Crystal	Method	Remark	Result
TiNBr/GeS bilayer	r2SCAN+rVV10 with HSE06 band edges	unreliable, as it has next to no gap	barrier height for electrons going from GeS to TiNBr -1.89 eV
WSeS/HfSe$_{2}$ bilayer	r2SCAN+rVV10 with HSE06 band edges	-	barrier height for electrons going from HfSe$_{2}$ to WSeS 0.741 eV
SnSe2 on HfNBr	r2SCAN+rVV10 with HSE06 band edges	-	barrier height for electrons going from HfNBr to SnSe$_{2}$ -1.04 eV
BiI$_{3}$/Sb$_{2}$Te$_{3}$ bilayer	r2SCAN+rVV10 with HSE06 band edges	-	barrier height for electrons going from Sb$_{2}$Te$_{3}$ to BiI$_{3}$ -0.172 eV
WSSe/PdSe$_{2}$ bilayer	r2SCAN+rVV10 with HSE06 band edges	-	barrier height for electrons going from PdSe$_{2}$ to WSSe 0.357 eV
PtS$_{2}$/GaS bilayer	r2SCAN+rVV10 with HSE06 band edges	-	barrier height for electrons going from GaS to PtS$_{2}$ -0.726 eV
Mo$_{x}$W$_{1-x}$Te$_{2}$ (x = 0.25)/WSTe bilayer	r2SCAN+rVV10 with HSE06 band edges	-	barrier height for electrons going from WSTe to Mo$_{0.25}$W$_{0.75}$Te$_{2}$ -0.600 eV
PtSeS on PtS2	r2SCAN+rVV10 with HSE06 band edges	-	barrier height for electrons going from PtS$_{2}$ to PtSeS -0.326 eV